Calculated properties

We ran DFT-HSE06 on Co1 Cs1 Se2 in C2/m, No. 12 and found that its density is 6.133 g/cm³, its mean distance to the nearest neighbour is 2.715 Å and its mean distance from Cs to its 6 nearest neighbours is 3.490 Å.
We ran DFT-PBEsol on Ag2 V1 in Cmcm, No. 63 (remark: not the ground state) and found that its density is 9.386 g/cm³, its mean distance to the nearest neighbour is 2.729 Å, its lattice constant a is 8.405 Å, its lattice constant b is 4.909 Å, its lattice constant c is 4.574 Å and its mean distance from the Ag site to its 12 nearest neighbours is 2.818 Å.